| Compound | Space group | Method | Result |
|---|---|---|---|
| TiTa3Mn2 intermetallic | P4/mmm | r2SCAN meta-GGA | field gradient Vzz (Ti) 1.73 ×10²¹ V/m²; field gradient's asymmetry (Ti) 0.00; quadrupole coupling size (Ti) 10.3 MHz; highest NQR line (Ti) 2.22 MHz; field gradient Vzz (Mn) -0.85 ×10²¹ V/m²; field gradient's asymmetry (Mn) 0.00 |
| Y6MnGa2 intermetallic | P-62m | r2SCAN meta-GGA | field gradient Vzz (Mn) 4.69 ×10²¹ V/m²; field gradient's asymmetry (Mn) 0.00; quadrupole coupling size (Mn) 37.4 MHz; highest NQR line (Mn) 11.2 MHz; field gradient Vzz (Ga) 9.98 ×10²¹ V/m²; field gradient's asymmetry (Ga) 0.00 |